First-principles data

Compound	Space group	Theory	Result
Co<sub>3</sub>Ti<sub>2</sub>Ge	P6<sub>3</sub>/mmc	DFT (r2SCAN)	real part of the relative permittivity at 633 nm 1.4; ε<sub>2</sub> at 633 nm 26
MoF5	C2/c	hybrid DFT (HSE06)	calculated minimum direct band gap 1.91 eV
Ru<sub>2</sub>Y<sub>2</sub>Si<sub>2</sub>B	C2/m	DFT (r2SCAN)	average net Bader charge per Y atom 1.74 e; average net Bader charge per Ru atom -1.22 e; average net Bader charge per Si atom -0.25 e; average net Bader charge per B atom -0.55 e
Pd4Si	Cmmm	DFT (r2SCAN)	mean atomic volume 15 A^3/atom
FeLiP<sub>2</sub>O<sub>7</sub>	C2	r2SCAN+U	mean Li Bader volume 3.5 Å3; mean Fe Bader volume 7.5 Å3; mean P Bader volume 2.7 Å3; mean O Bader volume 14.3 Å3
ordered Ba<sub>0.5</sub>Ca<sub>0.5</sub>SnO<sub>3</sub>	Pmn2<sub>1</sub>	DFT (r2SCAN)	principal EFG component V<sub>zz</sub> at the Ba site -7.17 ×10²¹ V/m²; barium electric field gradient (EFG) asymmetry parameter 0.23; magnitude of the Ba quadrupole coupling constant 40.9 MHz; highest Ba NQR frequency 20.6 MHz; principal EFG component V<sub>zz</sub> at the Ca site -1.51 ×10²¹ V/m²; calcium electric field gradient (EFG) asymmetry parameter 0.29
ZnSe<sub>3</sub>O<sub>9</sub>	Cc	DFT (r2SCAN)	distance between the nearest selenium and oxygen atoms 1.59 Å; distance between the nearest zinc and oxygen atoms 1.97 Å
CuLuPbS<sub>3</sub>	Cmcm	DFT (r2SCAN)	Pb 6s orbital occupancy per atom 2.0; DOS-weighted average of E − E<sub>VBM</sub> over occupied Pb 6s states -7.50 eV; Pb 6p orbital occupancy per atom 1.4; Lu 5d orbital occupancy per atom 2.0; Lu 4f orbital occupancy per atom 14; DOS-weighted average of E − E<sub>VBM</sub> over occupied Lu 4f states -4.48 eV
ordered LaMg<sub>0.5</sub>Zn<sub>2.5</sub>	Cmcm	DFT (r2SCAN)	R at λ = 450 nm 60 %; R at λ = 550 nm 60 %; R at λ = 633 nm 56 %; R at λ = 650 nm 56 %
Fe2NiP	I-4	DFT (r2SCAN)	magnetization 1.27 T; spin polarisation at the Fermi level -37 %
Zr3ZnIn	P21/m	DFT (r2SCAN)	ε″ (interband, 0.5 eV) 66; ε″ (interband, 0.75 eV) 51; ε″ (interband, 1 eV) 36; ε″ (interband, 1.25 eV) 28; ε″ (interband, 1.5 eV) 24; ε″ (interband, 2 eV) 20
Pt<sub>2</sub>CaGe	Cmcm	DFT (r2SCAN)	Ca 3d partial density of states at the Fermi level per eV per Ca atom 0.31; Pt 5d partial density of states at the Fermi level per eV per Pt atom 0.24; Ge 4s partial density of states at the Fermi level per eV per Ge atom 0.069; Ge 4p partial density of states at the Fermi level per eV per Ge atom 0.47
Ac<sub>2</sub>CN<sub>3</sub>Cl	Cmmm	hybrid DFT (HSE06)	calculated minimum direct band gap 3.34 eV; calculated fundamental gap including spin–orbit effects 2.59 eV; calculated direct gap E<sub>g</sub>,dir with spin-orbit coupling included 3.32 eV
C<sub>15</sub>H<sub>16</sub>BrNO<sub>4</sub>	P2<sub>1</sub>	r2SCAN+rVV10	principal EFG component V<sub>zz</sub> at the N site -6.24 ×10²¹ V/m²; nitrogen electric field gradient (EFG) asymmetry parameter 0.25; magnitude of the N quadrupole coupling constant 3.08 MHz; highest N NQR frequency 2.51 MHz; principal EFG component V<sub>zz</sub> at the Br site 75.2 ×10²¹ V/m²; bromine electric field gradient (EFG) asymmetry parameter 0.09
Au<sub>5</sub>Y<sub>3</sub>	P-62m	DFT (r2SCAN)	Y 4d partial density of states at the Fermi level per eV per Y atom 0.77; Au 5d partial density of states at the Fermi level per eV per Au atom 0.056
AlPt<sub>3</sub>Y<sub>2</sub>	P6<sub>3</sub>/mmc	DFT (r2SCAN)	ε″ (interband, 0.5 eV) 75; ε″ (interband, 0.75 eV) 31; ε″ (interband, 1 eV) 29; ε″ (interband, 1.25 eV) 29; ε″ (interband, 1.5 eV) 24; ε″ (interband, 2 eV) 19
Sr5Al10Si14O48	P1	r2SCAN shifted to the HSE06 gap	energy at which direct absorption first reaches 1 per micrometre 7.16 eV; calculated absorption onset energy minus bandgap 1.03 eV; energy at which direct absorption first reaches 10 per micrometre 8.36 eV; α<sub>dir</sub>(589 nm) 0.00 per μm; theoretical maximum power conversion efficiency of a 0.5 μm thick solar cell from direct absorption 0.0 %
VCaF<sub>4</sub>	C2/c	r2SCAN+U	average net Bader charge per Ca atom 1.69 e; average net Bader charge per V atom 1.63 e; average net Bader charge per F atom -0.83 e
PdMoZrHf	P4mm	DFT (r2SCAN)	R at λ = 450 nm 52 %; R at λ = 550 nm 55 %; R at λ = 633 nm 54 %; R at λ = 650 nm 55 %
MnAu2Zn8	Immm	DFT (r2SCAN)	magnetic moment at the Mn site 3.60 μ_B
Mn<sub>2</sub>Ta<sub>3</sub>Ti	P4/mmm	DFT (r2SCAN)	calculated fundamental gap including spin–orbit effects 0.00 eV
Mn<sub>2</sub>Rb<sub>3</sub>Br<sub>8</sub>	R-3m	r2SCAN+U+rVV10	mean atomic volume 35 A^3/atom
Cu<sub>2</sub>UO<sub>10</sub>As<sub>2</sub>	C2/m	r2SCAN shifted to the HSE06 gap	principal refractive index at 589 nm (8° from a) 1.80; refractive index for 589 nm light polarised parallel to the b-axis 1.89; RI at 589 nm (close to the ab-plane normal) 1.90
Al<sub>5</sub>Pd<sub>2</sub>La	Immm	DFT (r2SCAN)	real part of the relative permittivity at 633 nm 2.5; ε<sub>2</sub> at 633 nm 25
Y4MgAg2Au	R-3m	DFT (r2SCAN)	elastic constant C<sub>11</sub> 104 GPa; elastic constant C<sub>12</sub> 55.8 GPa; elastic constant C<sub>13</sub> 44.1 GPa; elastic constant C<sub>33</sub> 112 GPa; elastic constant C<sub>44</sub> 25.9 GPa; elastic constant C<sub>14</sub> -3.9 GPa
fcc RuH	-	DFT (r2SCAN)	small-sphere absorption in water over the 400–700 nm range 14 μm²/μm³; small-sphere absorption in water over the 700–1350 nm range 2.7 μm²/μm³
CoLa<sub>2</sub>RaS<sub>5</sub>	I4/mcm	DFT (r2SCAN)	E_above_hull 0.0 meV/atom; energy of cohesion 5.27 eV/atom; density 5.44 g/cm^3; E<sub>form</sub> (SOC) -2.065 eV/atom
VLiKF<sub>6</sub>	C2	r2SCAN+U	distance between the nearest vanadium and fluorine atoms 1.84 Å; distance between the nearest lithium and fluorine atoms 1.98 Å; distance between the nearest potassium and fluorine atoms 2.64 Å
In<sub>5</sub>Pt<sub>2</sub>La<sub>4</sub>	P2/m	DFT (r2SCAN)	minimum Pt–Pt interatomic distance 2.95 Å; distance between the nearest lanthanum and platinum atoms 2.97 Å; minimum In–In interatomic distance 3.01 Å; distance between the nearest platinum and indium atoms 3.02 Å
PtZr<sub>3</sub>C	Cmcm	DFT (r2SCAN)	distance between the nearest zirconium and carbon atoms 2.32 Å; distance between the nearest zirconium and platinum atoms 2.78 Å
BiAgY<sub>4</sub>S<sub>8</sub>	R3m	r2SCAN+rVV10	elastic constant C<sub>11</sub> 89.9 GPa; elastic constant C<sub>12</sub> 49.7 GPa; elastic constant C<sub>13</sub> 48.9 GPa; elastic constant C<sub>33</sub> 98.0 GPa; elastic constant C<sub>44</sub> 13.6 GPa; elastic constant C<sub>14</sub> 4.3 GPa
Bi<sub>2</sub>TlBr<sub>7</sub>	P-1	r2SCAN+rVV10	mean Tl Bader volume 32.3 Å3; mean Bi Bader volume 22.6 Å3; mean Br Bader volume 36.6 Å3